Calculated properties

N-covered W(110) at a coverage of 3.5 N atoms/nm², starting from the clean surface (A = 0.85 nm² per surface cell) was studied in r2SCAN+rVV10 (remark: from a provisional projection), where its mean N-W ICOHP (added N bonded to 3 W) equals -5.26 eV and its mean N-W bond order ICOBI (added N bonded to 3 W) equals 0.74.